formula  space group  system  method  remark  reciprocal of the direction-averaged inverse hole effective mass [mₑ]
Mg2CdZn3O6  Cm  -2.25% uniaxial strain along [001]  r2SCAN+D3(BJ)  doubtful  0.915